RPBE predicts that Si diffusion in fcc Ir (bulk) (remark: the same calculation in r2SCAN missed its lab check) has an activation energy including any defect formation of 2.99 eV.

r2SCAN meta-GGA predicts that Sb diffusion along the Σ11 (113)[1-10] symmetric tilt grain boundary in fcc Rh (remark: this method missed its lab check) has an activation energy including any defect formation (along [1-10]) of 2.21 eV, an activation energy including any defect formation (along [33-2]) of 3.05 eV, an activation energy in the easiest direction minus the bulk's of -1.15 eV and an activation energy in the easiest direction minus the bulk's, plus the segregation energy of -1.46 eV.